Simulation summary

Task: estimate the r²SCAN+rVV10 with HSE06 band edges result for the LuMg(110) (Pm$\bar{3}$m)/Ca$_2$Ga$_2$O$_5$(010) (Ima2) interface (remark: this method failed a lab check: a barrier's change between two metals on one substrate).
Answer: n-SBH 0.274 eV and p-SBH 3.73 eV

Task: estimate the r²SCAN+rVV10 with HSE06 band edges result for Ni(111) on NaCl(110).
Answer: n-SBH 2.53 eV

Task: estimate the r²SCAN+rVV10 with HSE06 band edges result for monolayer GaTe on In(101) (remark: this method failed a lab check: a barrier's change between two contacts, against spectra).
Answer: n-SBH 0.415 eV and p-SBH 1.71 eV

Q: What does r²SCAN+rVV10 with HSE06 band edges give for the NbPd$_3$(112) (I4/mmm)/BAs(110) (F$\bar{4}$3m) interface (remark: this method failed a lab check: a barrier's change between two metals on one substrate)?
A: The n-SBH is 1.24 eV and the p-SBH is 0.517 eV.

Task: estimate the r²SCAN with HSE06 band edges result for Zr$_3$Si$_2$ on top of Si(111).
Answer: n-SBH 0.452 eV and p-SBH 0.667 eV

Q: What does r²SCAN+rVV10 with HSE06 band edges give for the YbHg(100) (Pm$\bar{3}$m)/SrMoO$_4$(001) (I4$_1$/a) interface (remark: this method failed a lab check: a barrier's change between two metals on one substrate)?
A: The n-SBH is 0.425 eV and the p-SBH is 4.76 eV.

Q: What does r²SCAN+rVV10 with HSE06 band edges give for P-3m1 Ta2C(0001) on R3m InSe(0001) (remark: this method failed a lab check: a barrier's change between two metals on one substrate)?
A: The n-SBH is 0.571 eV and the p-SBH is 0.553 eV.

Q: What does r²SCAN+rVV10 with HSE06 band edges give for Fm-3m Au(100) on Fm-3m LaN(100) (remark: this method failed a lab check: a barrier's change between two metals on one substrate)?
A: The n-SBH is -0.154 eV and the p-SBH is 0.796 eV.

Task: estimate the r²SCAN+rVV10 with HSE06 band edges result for the Ti(10$\bar{1}$0) (P6$_3$/mmc)/CaCO$_3$(10$\bar{1}$4) (R$\bar{3}$c) interface, fit 3 (remark: this method failed a lab check: a barrier's change between two metals on one substrate).
Answer: n-SBH 2.02 eV and p-SBH 5.11 eV

Q: What does r²SCAN+rVV10 with HSE06 band edges give for Fm-3m Al(100) on I-43m Li3NbO4(100) (remark: this method failed a lab check: a barrier's change between two metals on one substrate)?
A: The n-SBH is 1.07 eV and the p-SBH is 4.41 eV.

Task: estimate the r²SCAN with HSE06 band edges result for HfSi$_2$ on top of Cd$_2$SeTe(110) (remark: this method failed a lab check: a barrier's change between two contacts on one III–V crystal; this method failed a lab check: a barrier's change between two nitrides or other such compounds on Si or Ge).
Answer: n-SBH -0.0807 eV and p-SBH 1.18 eV

Q: What does r²SCAN with HSE06 band edges give for ZrGe$_2$ on top of InAlP$_2$(001) (remark: this method failed a lab check: a barrier's change between two contacts on one III–V crystal; this method failed a lab check: a barrier's change between two nitrides or other such compounds on Si or Ge)?
A: The n-SBH is 0.936 eV and the p-SBH is 1.30 eV.